[DFT (r2SCAN)] F_O in amorphous In-Ga oxide (In:Ga = 1:1), 3-fold O site, pre-defect bonds to In of 2.05/2.06/2.09 Å (remark: a learned potential made the glass; not checked against measurements; one site in one model): Fermi level, counted upwards from the conduction band minimum, at which the ion takes two electrons and parts into a neutral O vacancy and a distant ion (charge +1) = 0.57 eV
[hybrid DFT (HSE06)] Cl_O in amorphous In-Ga oxide (In:Ga = 1:2), O site, first-shell Ga at 1.88, 1.94, 2.03 and 2.07 Å in the undefected cell (remark: a learned potential made the glass; not checked against measurements; one site in one model; includes a lasting rearrangement of the glass): Fermi level, counted upwards from the conduction band minimum, at which the ion takes two electrons and parts into a neutral O vacancy and a distant ion (charge +1) = 0.09 eV
[DD-PBE0] chlorine substituting for oxygen in amorphous InGaZnO4 generated with a cooling rate of 270 K/ps, on a host O site, original nearest neighbours Ga (1.90 Å), Ga (2.04 Å), In (2.12 Å) and In (2.30 Å) (remark: a learned potential made the glass; not checked against measurements; one site in one model; includes a lasting rearrangement of the glass): Fermi level, counted upwards from the conduction band minimum, at which the ion takes two electrons and parts into a neutral O vacancy and a distant ion (charge +1) = -0.06 eV
[DFT (r2SCAN)] O-site F dopant in amorphous InGaZnO (In/Ga/Zn = 3/1/2), O site, first-shell In at 2.08, 2.16, 2.20 and 2.28 Å in the undefected cell (remark: a learned potential made the glass; not checked against measurements; one site in one model): Fermi level, counted upwards from the conduction band minimum, at which the ion takes two electrons and parts into a neutral O vacancy and a distant ion (charge +1) = 0.60 eV
[hybrid DFT (HSE06)] Cl_O in amorphous Ga-Zn oxide (Ga:Zn = 1:1), avg. over sites (remark: a learned potential made the glass; not checked against measurements): Fermi level, counted upwards from the conduction band minimum, at which the ion takes two electrons and parts into a neutral O vacancy and a distant ion (charge +1) = 0.05 eV
[hybrid DFT (HSE06)] O-site Cl dopant in amorphous InGaZnO (In/Ga/Zn = 3/2/1), avg. over sites (remark: a learned potential made the glass; not checked against measurements; some of the neutral vacancies are shallow in r2SCAN, and may ionise in a larger cell): Fermi level, counted upwards from the conduction band minimum, at which the ion takes two electrons and parts into a neutral O vacancy and a distant ion (charge +1) = 0.69 eV
[DFT (r2SCAN)] O-site F dopant in amorphous InGaZnO (In/Ga/Zn = 1/1/2), O site with initial bond lengths O–Zn = 1.93, 2.01, 2.11 Å and O–In = 2.08 Å (remark: a learned potential made the glass; not checked against measurements; one site in one model; includes a lasting rearrangement of the glass): Fermi level, counted upwards from the conduction band minimum, at which the ion takes two electrons and parts into a neutral O vacancy and a distant ion (charge +1) = 0.31 eV